Simulation summary

* Pd2Si deposited on CdSe(0001): r2SCAN meta-GGA interface energy per unit area 1.15 J/m²
* α-FeSi2 deposited on Si(001), with interfacial O: r2SCAN meta-GGA interface energy per unit area 0.37 J/m²
* PtZn on AlN(0001): r2SCAN meta-GGA interface energy per unit area 1.83 J/m²
* Hf2Ga deposited on GaN(10-10): r2SCAN meta-GGA interface energy per unit area -0.66 J/m²
* ErS deposited on AlGaN2(000-1): r2SCAN meta-GGA interface energy per unit area 0.63 J/m²
* YIn3 on SiGe(110): r2SCAN meta-GGA interface energy per unit area 0.65 J/m²
* MgRh deposited on β-Ga2O3(010): r2SCAN meta-GGA interface energy per unit area -1.28 J/m²
* Pt2Si deposited on GaAs(001): r2SCAN meta-GGA interface energy per unit area 0.60 J/m²
* TaRu deposited on ZnO(0001): r2SCAN meta-GGA interface energy per unit area -1.10 J/m²
* VPd3 deposited on 3C-SiC(001): r2SCAN meta-GGA interface energy per unit area 1.09 J/m²
* ErSi deposited on Ge(111): r2SCAN meta-GGA interface energy per unit area 0.49 J/m²
* MgIn on InGaAs2(001): r2SCAN meta-GGA interface energy per unit area 0.25 J/m²